Calculated properties

We ran r²SCAN+U on Mg<sub>2</sub>Mn<sub>2</sub>O<sub>5</sub>V (Immm, no. 71) and found that its net spin moment is 0.00 μ_B/atom.

We ran r²SCAN+rVV10 on Al2HfSe5 (Cmcm) and found that its net spin moment is 0.00 μ_B/atom.

When N<sub>2</sub>OSr<sub>4</sub> (P2<sub>1</sub>/c, no. 14) is calculated with r²SCAN, the net spin moment is 0.00 μ_B/atom.

We ran r²SCAN+U+rVV10 on BiCoMn<sub>2</sub>O<sub>6</sub> (Pbcm, no. 57) and found that its net spin moment is 0.00 μ_B/atom.

When Fe<sub>4</sub>LuSi<sub>2</sub> (Pnnm, no. 58) is calculated with r²SCAN, the net spin moment is 0.00 μ_B/atom.

We ran r²SCAN on NbWMn6 (Cm) (remark: the magnetic order is undecided) and found that its net spin moment is 0.07 μ_B/atom.

We ran r²SCAN on ZrNiCu2 (I4/mmm) and found that its net spin moment is 0.00 μ_B/atom.

When AsS<sub>3</sub>Sb (P-1, no. 2) is calculated with r²SCAN, the net spin moment is 0.00 μ_B/atom.

We ran r²SCAN on O<sub>2</sub>ScSr (P4/mmm, no. 123) and found that its net spin moment is 0.00 μ_B/atom.

When LiN<sub>4</sub>Si<sub>3</sub> (Cmc2<sub>1</sub>, no. 36) is calculated with r²SCAN, the net spin moment is 0.00 μ_B/atom.

When Cu<sub>2</sub>MoO<sub>3</sub> (P2<sub>1</sub>/m, no. 11) is calculated with r²SCAN, the net spin moment is 0.00 μ_B/atom.

We ran PBE0 on F<sub>7</sub>LaZr (P2<sub>1</sub>, no. 4) and found that its net spin moment is 0.00 μ_B/atom.

We ran r²SCAN+U on FFeO (Pnma, no. 62) and found that its net spin moment is 0.00 μ_B/atom.

When VFe2B4 (Immm) is calculated with r²SCAN, the net spin moment is 0.00 μ_B/atom.

When Cu<sub>3</sub>Nb<sub>2</sub>V<sub>5</sub> (P-3m1, no. 164) is calculated with r²SCAN, the net spin moment is 0.01 μ_B/atom.

When BGeO<sub>5</sub>P (P1, no. 1) is calculated with r²SCAN+rVV10, the net spin moment is 0.00 μ_B/atom.